Calculated properties

## bare ruthenium(0001), reaction HfCp(NMe2)3 → C11H22HfN3* + H* (by C-H scission; HfCp(NMe2)3 = (cyclopentadienyl)tris(dimethylamido)hafnium) at a full inhibitor layer of 1-hexyne (bound by BuCCH → C6H9* + ½ H2; 6.3 per nm²), A = 1.57 nm², P = 10 Pa
transition-state theory on optB88-vdW//r2SCAN+rVV10 results
remark: not checked against measurements; from a constrained structure, not a true saddle; the final products' energy is unknown; with estimated vibrations
log10 of the net rate per site in s⁻¹, ignoring competing reactions (150 °C): -99.5
log10 of the net rate per site in s⁻¹, ignoring competing reactions (250 °C): -81.8
log10 of the net rate per site in s⁻¹, ignoring competing reactions (350 °C): -69.8

## amorphous Al2O3 surface bearing 7.2 OH groups per nm², reaction O-H* + MoO2Cl2 → O-MoO2Cl* + HCl at a full inhibitor layer of phenol (bound by phenol + OH* → C6H5O* + H2O; 3.6 per nm²), less one molecule per cell,, A = 1.11 nm², P = 10 Pa
transition-state theory on HSE06-D3(BJ)//r2SCAN+rVV10 results
remark: not checked against measurements; one patch of a glass that a learned potential made; the slab has a lower form; with estimated vibrations
log10 of the net rate per site in s⁻¹, ignoring competing reactions (250 °C): -0.1
log10 of the net rate per site in s⁻¹, ignoring competing reactions (400 °C): -0.3
log10 of the net rate per site in s⁻¹, ignoring competing reactions (550 °C): -0.4

## a-Si3N4 surface bearing 4.3 NH2 groups and 4.3 NH groups per nm², reaction [C5H7O2]* + HfCp(OMe)3 → OMe* + [C5H7O2]Hf(C5H5)(OMe)2 (HfCp(OMe)3 = (cyclopentadienyl)trimethoxohafnium) at a full inhibitor layer of acetylacetone (enol) (bound by Hacac + NH2* → C5H7O2* + NH3; 3.4 per nm²), less one molecule per cell,, A = 1.16 nm², P = 10 Pa
transition-state theory on r2SCAN+rVV10 results
remark: not checked against measurements; an unconfirmed saddle; its edge-sharing tetrahedra may be unusually reactive; one patch of a glass that a learned potential made; the slab has a lower form; with estimated vibrations
log10 of the net rate per site in s⁻¹, ignoring competing reactions (150 °C): -28.6
log10 of the net rate per site in s⁻¹, ignoring competing reactions (250 °C): -24.3
log10 of the net rate per site in s⁻¹, ignoring competing reactions (350 °C): -21.3

## amorphous SiO2 with 4.1 OH per nm², reaction [CH3O3S]* + HfCp(NMe2)3 → NMe2* + [CH3O3S]Hf(C5H5)(NMe2)2 (HfCp(NMe2)3 = (cyclopentadienyl)tris(dimethylamido)hafnium) at a full inhibitor layer of methanesulfonic acid (bound by MeSO3H + OH* → CH3SO3* + H2O; 3.4 per nm²), less one molecule per cell,, 1.45 nm² cell, gas at 10 Pa
transition-state theory on rev-vdW-DF2//r2SCAN+rVV10 results
remark: not checked against measurements; one patch of a glass that a learned potential made; the slab has a lower form; with estimated vibrations
log10 of the net rate per site in s⁻¹, ignoring competing reactions (150 °C): -10.1
log10 of the net rate per site in s⁻¹, ignoring competing reactions (250 °C): -9.5
log10 of the net rate per site in s⁻¹, ignoring competing reactions (350 °C): -9.0

## bare Mo(110), reaction [C4H7O]* + Mo(PhEt)2 → [C4H7O]Mo(PhEt)* + PhEt (Mo(PhEt)2 = bis(ethylbenzene)molybdenum) at a full inhibitor layer of butanal (bound by butanal → C4H7O* + ½ H2; 5.9 per nm²), 1.54 nm² cell, gas at 10 Pa
transition-state theory on optB88-vdW//r2SCAN+rVV10 results
remark: not checked against measurements; a higher saddle may lie on the way; a product has no bond to the surface, and might desorb; from a constrained structure, not a true saddle; the separated products may be too high; the true top may be higher; with estimated vibrations
log10 of the net rate per site in s⁻¹, ignoring competing reactions (150 °C): -27.3
log10 of the net rate per site in s⁻¹, ignoring competing reactions (250 °C): -22.5
log10 of the net rate per site in s⁻¹, ignoring competing reactions (350 °C): -19.2

## amorphous TiO2 with 4.1 OH per nm², reaction MoCl5 → MoCl4* + Cl* at a full inhibitor layer of butylphosphonic acid (bound by BuPO3H2 + OH* → PC4H10O3* + H2O; 3.4 per nm²), 1.46 nm² cell, gas at 10 Pa
transition-state theory on r2SCAN+rVV10 results
remark: not checked against measurements; a higher saddle may lie on the way; a product has no bond to the surface, and might desorb; a surface atom is drawn up, over an unknown barrier; an unconfirmed saddle; one patch of a glass that a learned potential made; the product can fall back, so it assumes a further step that takes 1 s; with estimated vibrations
log10 of the net rate per site in s⁻¹, ignoring competing reactions (250 °C): -8.4
log10 of the net rate per site in s⁻¹, ignoring competing reactions (400 °C): -7.5
log10 of the net rate per site in s⁻¹, ignoring competing reactions (550 °C): -8.5

## hydroxylated monoclinic ZrO2(-111) facet bearing 4.5 bridging OH groups per square nanometer, reaction O-H* + Ru(EtCp)2 → O-Ru(EtCp)* + EtCpH (Ru(EtCp)2 = bis(ethylcyclopentadienyl)ruthenium), A = 1.33 nm², P = 10 Pa
transition-state theory on optB88-vdW//r2SCAN+rVV10 results
remark: r2SCAN+rVV10 missed its lab check on sticking probabilities; an upper limit
log10 of the net rate per site in s⁻¹, ignoring competing reactions (150 °C): -8.5
log10 of the net rate per site in s⁻¹, ignoring competing reactions (250 °C): -7.2
log10 of the net rate per site in s⁻¹, ignoring competing reactions (350 °C): -6.3
log10 of the net rate per site in s⁻¹, ignoring competing reactions (450 °C): -5.7

## bare Cu(111), reaction [C4H9S]* + HfCp(NMe2)3 → NMe2* + [C4H9S]Hf(C5H5)(NMe2)2* (HfCp(NMe2)3 = (cyclopentadienyl)tris(dimethylamido)hafnium) at a full inhibitor layer of diethyl sulfide (bound by Et2S → C4H9S* + ½ H2; 2.7 per nm²), 1.48 nm² cell, gas at 10 Pa
transition-state theory on rev-vdW-DF2//r2SCAN+rVV10 results
remark: not checked against measurements; an unconfirmed saddle; the product can fall back, so it assumes a further step that takes 1 s; with estimated vibrations
log10 of the net rate per site in s⁻¹, ignoring competing reactions (150 °C): -28.1
log10 of the net rate per site in s⁻¹, ignoring competing reactions (250 °C): -25.7
log10 of the net rate per site in s⁻¹, ignoring competing reactions (350 °C): -24.1